{"formula": "hexagonal BiPO4", "sg": "P3121", "xc": "r2SCAN, for one domain at 0 K", "unsigned longitudinal piezoelectric modulus d in the c direction [pC/N]": 0.0}
{"formula": "NaOH·2H2O", "sg": "Cm", "xc": "r2SCAN+rVV10", "remark": "without LO-TO splitting", "highest-frequency Γ mode without LO–TO splitting [cm-1]": 3762}
{"formula": "MnF2", "sg": "Fm-3m", "xc": "r2SCAN+U", "maximum on-site magnetic moment [μ_B]": 4.40, "saturation magnetisation μ_0M_s [T]": 0.00, "magnetic energy difference ΔE = E_other − EFM (lowest-energy other order) [meV per magnetic atom]": -7, "experimental value": "MnF2 (rutile, P42/mnm): ordered moment 5 μB (for Mn)"}
{"formula": "brannerite-type CdV2O6", "sg": "C2/m", "xc": "DD-r2SCANH with spin-orbit coupling", "calculated electronic band gap [eV]": 4.00}
{"formula": "LiZnSiPN4", "sg": "Pc", "xc": "hybrid DFT (HSE06)", "calculated electronic band gap [eV]": 5.76}
{"formula": "BaSrHfGeO6", "sg": "Pmmm", "xc": "r2SCAN+rVV10", "heat of formation [eV/atom]": -3.10}
{"formula": "LiBePdBr5", "sg": "Pm", "xc": "r2SCAN+rVV10", "interlayer slip barrier per unit area [meV Å⁻²]": 1.68, "sliding barrier ΔE_slide (larger value if there are two inequivalent gaps) [meV Å⁻²]": 1.68}
{"formula": "α-Hg2MoO4", "xc": "r2SCAN+rVV10", "calculated density [g/cm^3]": 8.27, "decomposition energy ΔEd (compound minus competing phases) [meV atom⁻¹]": 13, "cohesive energy Ec [eV/atom]": 4.09}
{"formula": "LaZn3P3", "sg": "P63/mmc", "xc": "DFT (r2SCAN)", "V/N [Å³/atom]": 20.5}
{"formula": "YAlGe", "sg": "Cmcm", "xc": "DFT (r2SCAN)", "calculated density [g/cm^3]": 5.15, "decomposition energy ΔEd (compound minus competing phases) [meV atom⁻¹]": -29, "cohesive energy Ec [eV/atom]": 4.59, "DOS at EF [per eV per atom]": 0.26}
{"formula": "NaCaSb", "sg": "Pnma", "xc": "hybrid DFT (HSE06)", "calculated electronic band gap [eV]": 1.72}
{"formula": "SnO", "sg": "Cmcm", "case": "gap: HSE06, wavelength: 589, thickness: 500", "xc": "r2SCAN+rVV10 with independent particles and HSE06's gap, at long wavelengths", "long-wavelength refractive index (IPA)": 2.21, "independent-particle birefringence Δn in the long-wavelength limit": 0.176, "experimental value": "SnO (P4/nmm): refractive index 2.78 (at 589 nm)"}